1. Hf2Zr3CN4 [Cm], neutral Zr vacancy (site 1 of 3), 30-atom cell, from the pure elements: DFT-PBEsol formation enthalpy 5.9 eV
2. MoWTaP3 [P3m1], neutral W-site vacancy (V_W), 24-atom simulation cell, with respect to the elemental phases: SCAN (remark: doubtful: it includes the strain energy of another functional's geometry) formation enthalpy 1.8 eV